First-principles data

When MoOCl4 adsorbed on a full inhibitor layer of acetylacetone (enol) (bound by Hacac + OH* → C5H7O2* + H2O; 3.6 per nm²) on amorphous Al₂O₃ surface with an OH density of 7.2 nm⁻² (at a gas pressure of 10 Pa, in a 1.11 nm² simulation cell) is calculated with transition-state theory on HSE06-D3(BJ)//r²SCAN+rVV10 (remark: not checked against measurements; one patch of a glass that a learned potential made; the adsorbed precursor is ionized, so this holds only at about one per cell; the slab has a lower form; with estimated vibrations), the common logarithm of the fraction of sites occupied by the intact molecule at equilibrium at 400 °C, disregarding reactions is -5.9. When the B_Ti point defect 4.2 Å beneath the Al-terminated (110) surface of γ-TiAl (reference cell for Miller indices: 4 atoms) is calculated with rev-vdW-DF2, the height h of B above the top atoms of the bare surface is -4.23 Å, the B offset from the lattice site is 0.18 Å, the B–Ti NN distance is 2.48 Å, the B–Al NN distance is 2.68 Å, the QTAIM charge of B is -1.26 e and the maximum relaxation distance of any host atom is 0.41 Å. When Pd₂YSi (Pnma) (r²SCAN geometry, cell setting with c < b < a) is calculated with HSE06 + Boltzmann transport with a constant mean free path (remark: not checked against measurements), the three-axis-averaged transverse orbital Δρ/ρ(0) at Bℓ = 100 T nm (ℓ the mean free path) is 2.4 %, the three-axis-averaged transverse orbital Δρ/ρ(0) at Bℓ = 1000 T nm (ℓ the mean free path) is 68 %, the orbital Δρ_∥/ρ_0 averaged over three axes at Bℓ = 100 T·nm is 0.88 % and the orbital Δρ_∥/ρ_0 averaged over three axes at Bℓ = 1000 T·nm is 15 %. When TiCpCl adsorbed on Si-terminated TiSi(210) (axes b < c < a) is calculated with r²SCAN+rVV10//rev-vdW-DF2 (remark: the same calculation in rev-vdW-DF2 missed its lab check), the formation energy relative to Ti(s), CH₄(g), HCl(g) and H₂(g) is 2.27 eV. We ran ωB97M-V/SMD//B3LYP-D4 on the aqueous Y(OH)₂(H₂O)-OY(OH)₂(H₂O) + HF + H₃O⁺ reaction (Y–O cleavage, Y₂O₃ cluster model) (extra explicit H2O: 3, etchant: 1 mol/L, preassociated, pathway: metal binds incoming ligand first) (remark: this method missed its lab check; rough, as its top isn't a saddle; the metal has fewer neighbors than in many solids, so may react far more easily than its film; the metal may hold too few waters; ωB97M-V's barriers on metals are below measured ones; forms with a further bridge, which can be much lower, were left out) and found that its activation free energy at 25 °C (largest rise from the reactants or any earlier minimum) is 39.0 kJ/mol and its log10 of the pseudo-first-order Eyring rate constant per bond in s⁻¹ at 25 °C and 1 mol/L preassociated etchant is 6.0. When an Ar interstitial defect in orthorhombic Ta₃N₅ (Δμ_i = 0 for all elements, relative to the elemental phases) is calculated with rev-vdW-DF2 with HSE06 band edges (remark: a lower state may be missing; not checked against measurements), the ΔH_f (E_F = E_VBM + E_g/2) is 3.24 eV and the most stable charge state with the Fermi level at midgap is 0.00 e. We ran r²SCAN on a Zn atom (bonded to 5 O; to 4 O without the defect; 2.66 Å from the defect) at interstitial H (charge -1; as a hydroxyl; nearest metals In at 2.6 Å, In at 2.6 Å, Zn at 2.7 Å, In at 2.8 Å and In at 2.8 Å) in amorphous phase of In-Ga-Zn-O with 4:1:1 cation stoichiometry (remark: not checked against measurements; a learned potential made the glass; metals trap two of the electrons, and in HSE06 such forms are almost never as stable as charge +1; without the cell's charged background, about 0.2 eV higher per unit of positive charge; with the core hole its sign may differ) and found that its initial-state Zn 1s core-level binding energy shift relative to the Zn average in the defect-free film is -0.07 eV and its initial-state zinc 1s core-electron binding energy minus that of the same atom without the defect is -0.24 eV. We ran PBE0-D3(BJ)//ωB97X-D3(BJ) on the dissociative (e,2e) reaction of gas-phase PdBr leading to Br⁺ and atomic Pd (remark: not checked against measurements; includes a large, rough spin-orbit shift) and found that its thermochemical reaction threshold ΔE(0 K) is 14.29 eV. When Re substituting for In in InP (electrically neutral) is calculated with r²SCAN, the off-centre shift of rhenium relative to the lattice site is 0.00 Å. We ran HSE on a Ti interstitial defect in yttrium aluminum garnet (Al₅Y₃O₁₂) (remark: a lower state may be missing; a further charge may be stable; this method missed its lab check) and found that its highest stable charge state is 4 e. We ran r²SCAN+rVV10 on a top La atom (originally bonded to 6 O) carrying 3 Cl and 2 PMe3 (the surface has 3 H on its O atoms) on bare hexagonal La2O3(0001) (1.20 nm² cell) (remark: a state may be metastable) and found that its Bader atomic charge of La is 2.11 e, its net Bader charge of all ligands is -2.28 e, its outward movement of the La atom is 1.52 Å, its d_min(La–surface) is 2.33 Å and its remaining surface coordination of the La atom, ligands excluded is 3. We ran r²SCAN+rVV10 on trimethylaluminium adsorbed on bare Cu(111) (0.88 nm² cell) and found that its ΔE_ads for the molecularly adsorbed state (negative = stable) is -1.10 eV. When an N dangling bond with three Ga back bonds close to the interface of Al₂SiO₅ on (0001) GaN (1.1 Å into the GaN from interface 2, the N face, (000-1), of GaN against Al2SiO5, total charge 0, reaction: N• + H2 → N-H + H) is calculated with HSE (remark: one path at one site in one model; the released atom ends up bonded, not free; a doubtful saddle; no saddle lies above both ends; not checked against measurements), the relative energy of the transition state (zero: separated neutral dangling bond and H₂ gas molecule) is 0.75 eV. When a defect pair of Pd on a lattice site and a H interstitial defect in Si (spin-polarized, total moment 1 μB at charge state 0 and 0 μB at charge state -1) is calculated with HSE (remark: the spin is unsure), the (0/−1) CTL above the VBM is 0.81 eV and the (0/−1) CTL below the CBM is 0.33 eV. We ran r²SCAN-D4//ωB97X-D3(BJ) on the gas-phase dissociative ionization e⁻ + AlMe(OH2) → Al(OH2)⁺ + CH3 + 2 e⁻ (remark: not checked against measurements) and found that its thermochemical reaction threshold ΔE(0 K) is 8.03 eV. We ran transition-state theory on RPBE//r²SCAN+rVV10 on the reaction Si2H6(g) → SiH3* + SiH3* (dissociative adsorption) at the two atoms of one dimer (bare Si and bare Si) on H-passivated Si₀.₅Ge₀.₅(001)-2×1, except at the reaction site, pseudomorphic to Si with −2.0% in-plane strain (lateral cell area of 2.36 nm²) (remark: r2SCAN+rVV10 missed its lab check on barriers; a lower path may exist; one random arrangement of the alloy) and found that its log₁₀ of the rate of crossing the barrier from the gas, per free site, in s⁻¹, at p = 1 Torr and T = 400 °C is -4.9, its log₁₀ of the rate of crossing the barrier from the gas, per free site, in s⁻¹, at p = 1 Torr and T = 600 °C is -3.4, its log₁₀ of the rate of crossing the barrier from the gas, per free site, in s⁻¹, at p = 1 Torr and T = 800 °C is -2.4 and its log₁₀ of the rate of crossing the barrier from the gas, per free site, in s⁻¹, at p = 1 Torr and T = 1000 °C is -1.7. We ran PBEsol on HSE06 geometries on a defect pair of F substituting for O and an In vacancy in bixbyite In₂O₃ (charge -1, spin 1/2, on the In site with 6 O at a mean 2.19 Å, about C1 symmetry, nucleus: In with 6 O at 2.11 to 2.27 Å, 2.27 Å from the atom with the most spin) (remark: this charge is never the stable one; the sign means little, as η is near 1) and found that its quadrupolar coupling constant C_Q of ¹¹⁵In is -177 MHz. When the gas-phase dissociation SiH2(OMe2) → SiH2 + Me2O is calculated with r²SCAN-D4//ωB97X-D3(BJ) (remark: not checked against measurements), the bond dissociation energy (BDE) at 0 K is 0.91 eV. When an F atom (in F4Mo; bonded to Mo; one of 3 alike) of reacted MoF6 (split into F4Mo (on Mo and O) and 2 × F (on Mo)) on Mo(110)-(2×1) with 0.5 ML of O in threefold hollow sites (θ = 0.89 nm⁻²) is calculated with PBEsol ΔSCF on r²SCAN+rVV10 geometries (remark: its lab check passed, but had no case like this; other products may be lower), the F 1s binding energy (referenced to the Fermi level, calibrated to one measured line) is 683.87 eV. We ran r²SCAN on Pca2₁ ZrO₂ with 3.12% Si on the cation sites (0 GPa, Zr₃₁SiO₆₄ quasirandom supercell, single configuration) (remark: not checked against measurements) and found that its Hill-averaged bulk modulus is 191 GPa and its modulus of rigidity (Hill average) is 94 GPa. We ran harmonic transition-state theory on rev-vdW-DF2 on the reaction Rh(cod)(Cp)* → Rh(cyclo[CCH2CH2CHCHCH2CH2CH])(Cp)* + H* on Rh(211) (cod: 1,5-cyclooctadiene) (remark: this method missed its lab check on barriers) and found that its log10 of the forward rate constant in s⁻¹ at 200 °C is 10.4, its log10 of the forward rate constant in s⁻¹ at 300 °C is 10.9, its log10 of the forward rate constant in s⁻¹ at 400 °C is 11.2, its log10 of the reverse rate constant in s⁻¹ at 300 °C, per site at unit coverages is -4.1 and its log10 of the fraction of gas-phase collisions with the surface that lead to reaction at 300 °C is 0.0. We ran a collision-limit estimate on r²SCAN-D4//PBE0-D3(BJ) on the gas-phase reaction SnF4(SMe2) → SnF4 + Me2S (remark: not checked against measurements) and found that its upper limit of log10 k∞ (k∞ in s⁻¹) at 200 °C is 6.2, its upper limit of log10 k∞ (k∞ in s⁻¹) at 300 °C is 8.2 and its upper limit of log10 k∞ (k∞ in s⁻¹) at 400 °C is 9.6. When one impact of a neutral 50 eV Ne atom on clean m-HfO₂(1̄11) (incident along the normal, aimed at a point 0.1 Å from the highest Hf atom, on a line that passes 1.69 Å from O at the top and 0.10 Å from Hf 0.9 Å below the top, slab at 0 K, at the moment of the greatest force on the projectile) is calculated with r²SCAN (remark: not checked against measurements; the pseudopotentials make the closest collision's repulsion too high; one trajectory, not a mean), the potential energy relative to the slab at rest and the projectile at infinity is 45.12 eV. When the elementary step HI* → H* + I* on the Ni-terminated (100) surface of δ-phase Ni₂Si in the b < a < c axis setting is calculated with optB88-vdW//rev-vdW-DF2 (remark: the same calculation in rev-vdW-DF2 missed its lab check; the saddle is mainly another motion than the bond's breaking), the energy barrier for the surface reaction from the adsorbed initial state is 0.04 eV and the transition-state energy relative to the gas-phase reactant is -0.73 eV.